Simulation summary

crystal  space group  system  functional  remark  result  measured
Sn3Si5  P-43m  -  r2SCAN  -  hole mass (harmonic mean over directions) 0.162 m_e  -
YScAl2N4  No. 25  ε_[100] = -1.5%, uniaxial  r2SCAN+rVV10  -  hole mass (harmonic mean over directions) 0.432 m_e  -
ZrGeO4  No. 115  under 3 GPa  LDA  doubtful  hole mass (harmonic mean over directions) 1.532 m_e  -
IrVO3  No. 161  -  PBE+rVV10L  not the ground state; doubtful: the gap is so narrow that the bands may be inverted  hole mass (harmonic mean over directions) 3.740 m_e  -
HfSn3O8  C2/m  -  PBEsol  -  hole mass (harmonic mean over directions) 1.540 m_e  -
BaCaTi2O6  No. 38  in the unit cell of BaSrTi2O6  PBE+U  -  hole mass (harmonic mean over directions) 1.264 m_e  -
Ge3Si3N8  No. 6  ε_[001] = -1%, uniaxial  PBE  -  hole mass (harmonic mean over directions) 1.219 m_e  -
MoSe2  -  sheet, on the lattice of MoS2  LDA  -  hole mass (harmonic mean over directions) 0.768 m_e  -
CdZn3O4  Cm  +2% uniaxial strain along [100], other dimensions held  RPBE  -  hole mass (harmonic mean over directions) 0.277 m_e  -
ZrTiO4  No. 115  under 5 GPa  TPSS  doubtful  hole mass (harmonic mean over directions) 1.132 m_e  -
Se5Te  No. 5  -  PBE+D3(BJ)  doubtful: the gap is so narrow that the bands may be inverted  hole mass (harmonic mean over directions) 0.172 m_e  -
double perovskite Cs2CuBiCl6  Fm-3m  at 2 GPa  PBEsol  -  hole mass (harmonic mean over directions) 0.410 m_e  -
pyrite-type PtP2  Pa-3  -  PBE  -  hole mass (harmonic mean over directions) 0.230 m_e; shear modulus (Hill average) 121.7 GPa; Young's modulus (Hill average) 296.6 GPa; elastic constant C11 399.4 GPa; elastic constant C12 64.05 GPa  -
As2S3  -  two-dimensional crystal  GLLB-SC  -  hole mass (harmonic mean over directions) 0.640 m_e  -
hexagonal InGaO3  -  +1% (0001) biaxial strain  rev-vdW-DF2  -  hole mass (harmonic mean over directions) 1.556 m_e  -
BaSrTi2O6  Pm  +2.4% biaxial strain in the (100) plane  rVV10  -  hole mass (harmonic mean over directions) 1.242 m_e  -
HfTi3O8  No. 8  -1.2% (001) biaxial strain  WC  -  hole mass (harmonic mean over directions) 2.961 m_e  -
Al2AsSb  No. 160  -  LDA  -  hole mass (harmonic mean over directions) 0.195 m_e; shear modulus (Hill average) 34.05 GPa; Young's modulus (Hill average) 86.65 GPa; elastic constant C11 114.1 GPa; elastic constant C12 39.74 GPa  -
rhombohedral BiFeO3  No. 161  +0.75% (0001) biaxial strain  PBEsol  -  hole mass (harmonic mean over directions) 3.319 m_e; largest spin moment on one atom 3.621 μB; energy relative to the unstrained cell 1.137 meV/atom; mean in-plane stress, positive in tension 2.272 GPa  unstrained BiFeO3 (R3c): ordered moment = 3.75 μB (for Fe)
K2SeBr6  No. 225  under 2 GPa  PBE  doubtful  hole mass (harmonic mean over directions) 0.945 m_e  -
Rb3As5O9  No. 157  -  r2SCAN  -  hole mass (harmonic mean over directions) 2.059 m_e; shear modulus (Hill average) 7.25 GPa; Young's modulus (Hill average) 18.93 GPa; elastic constant C11 33.07 GPa; elastic constant C12 11.54 GPa  -
ScGaAl2N4  No. 156  -1.5% (0001) biaxial strain  PW91  -  hole mass (harmonic mean over directions) 0.799 m_e  -
BaSrTiSnO6  P4mm  -  PBE  doubtful  hole mass (harmonic mean over directions) 1.285 m_e  -
Ca3BeF8  No. 65  -  PBE  doubtful  hole mass (harmonic mean over directions) 5.523 m_e  -
SrCaSn2O6  No. 123  -  PBE  doubtful  hole mass (harmonic mean over directions) 1.016 m_e  -
W4S3Se5  P3m1  +2% biaxial strain in the (0001) plane  LDA  doubtful: the gap is so narrow that the bands may be inverted  hole mass (harmonic mean over directions) 0.699 m_e  -
PbHgSe2  -  sheet, -0.75% biaxial strain in its plane  GLLB-SC  -  hole mass (harmonic mean over directions) 0.135 m_e  -
CaAl2SnO6  No. 155  -  r2SCAN  doubtful  hole mass (harmonic mean over directions) 1.907 m_e  -
Li2TaNbSe6  No. 146  -  RPBE  -  hole mass (harmonic mean over directions) 0.578 m_e  -
MoSeTe  -  sheet, +0.75% uniaxial strain in its plane, at right angles to a shortest lattice vector  PBE  -  hole mass (harmonic mean over directions) 0.804 m_e; energy relative to the unstrained cell 0.480 meV/atom; uniaxial stress, positive in tension 0.667 N/m  -
CsCdClI2  No. 47  +1% (010) biaxial strain  PBE  doubtful  hole mass (harmonic mean over directions) 0.653 m_e  -
Y2InGaO6  No. 187  under 6 GPa  LDA  -  hole mass (harmonic mean over directions) 1.095 m_e  -